Simulation summary

compound  symmetry  case  method  remark  result
MgAl2  Fd-3m  (001) plane strained biaxially by +1.5%  GGA-PBEsol  -  lowest zone-center optical phonon frequency (negative if imaginary) 107.4 cm⁻¹
PbCdSSe  P-6m2  6 GPa  PBE+D3(BJ)  -  volume strain ε_V -14.96 %
β-quartz silicon dioxide  -  under uniaxial strain of +1% in the [11-20] direction, other dimensions fixed  GGA-PBEsol  -  elastic strain energy 0.697 meV per atom; uniaxial stress (tension positive) 1.971 GPa
CsLiTeO4  I-4  -  r²SCAN  -  E_form -1.62 eV per atom
SnAl2  Immm  (010) plane strained biaxially by -1.6%  GGA-PBE  -  DOS within ~0.2 eV of E_F 0.448 states/eV per atom; average Fermi velocity 13.82 10⁵ m/s; average in-plane stress (tensile positive) -1.927 GPa
mercury chromium sulfide (HgCr2S4)  Fd-3m  -  revTPSS  doubtful: it includes the strain energy of another functional's geometry  E_form -0.58 eV per atom
Nb5MoN6  P-6m2  -  MACE-MPA-0 (machine-learned potential)  -  G_H 176.4 GPa; modulus of elasticity (Hill average) 463.0 GPa; second-order elastic constant C11 655.2 GPa; second-order elastic constant C12 281.5 GPa; second-order elastic constant C13 256.4 GPa; second-order elastic constant C33 808.5 GPa
Mg2HfGeO6  R3  -  r²SCAN  doubtful: it includes the strain energy of another functional's geometry  E_form -2.91 eV per atom
Ga3PAs2  P6_3mc  -  PET-OMAD-S (machine-learned potential)  -  mean atomic volume 21.8 A^3/atom
YBiCr2O6  R3  -  GGA-PBE  -  mean atomic volume 12.6 A^3/atom
PtSi  F-43m  -  LDA  doubtful: it includes the strain energy of another functional's geometry  E − E(Pnma) 372.6 meV per atom
cubic perovskite lithium barium hydride  -  -  GGA-PBEsol  -  lowest zone-center optical phonon frequency (negative if imaginary) 293.0 cm⁻¹
MgZnW2O8  P2  -  MACE-MPA-0 (machine-learned potential)  -  mean atomic volume 11.6 A^3/atom
InFeNP  Pmm2  -  GGA-PBEsol  -  DOS within ~0.2 eV of E_F 0.497 states/eV per atom
NbRuB  P-62m  -  PW91  -  DOS within ~0.2 eV of E_F 0.652 states/eV per atom
ordered Ca2Sb0.5As0.5  I4mm  -  r²SCAN  -  a-axis length 4.671 Å; c 16.29 Å; ρ 3.335 g/cm3; average nearest-neighbor distance 3.083 Å
CoCu3  Fm-3m  -  GGA-PBE  -  calculated VBM–CBM gap 0.00 eV
palladium (Pd)  -  (001) plane strained biaxially by -3%  r²SCAN  -  DOS within ~0.2 eV of E_F 1.931 states/eV per atom; average Fermi velocity 3.089 10⁵ m/s; elastic strain energy 11.88 meV per atom; average in-plane stress (tensile positive) -4.562 GPa
SnSSe  P3m1  +2.4% strain applied along the [1-100] axis  PBE+D3(BJ)  -  a-axis length 3.817 Å; c 17.53 Å; ρ 5.248 g/cm3; average nearest-neighbor distance 2.650 Å; smallest first-neighbour distance of sulfur 2.602 Å; longest S bond length in the first coordination shell 2.649 Å
SnSiGe2O8  P2/m  -  PBEsol+D3(BJ)  doubtful: the differences between the cells may be largely numerical noise or rounding  electron effective mass 0.24 m_e
ordered Ge0.125Si0.875C  P3m1  -1.5% strain applied along the [0001] axis  GFN1-xTB (tight binding)  -  mean atomic volume 11.3 A^3/atom
NbWCAs  Pmma  -  r²SCAN  -  E_form -0.06 eV per atom
Bi3SbTe6  -  sheet  GGA-PBEsol  -  a-axis length 4.307 Å; lattice parameter b 7.478 Å; average nearest-neighbor distance 3.037 Å; z_max − z_min of the atomic positions 7.483 Å; smallest first-neighbour distance of antimony 2.943 Å; longest Sb bond length in the first coordination shell 3.187 Å
GeSi3O8  C2  -  LDA  -  mean atomic volume 13.7 A^3/atom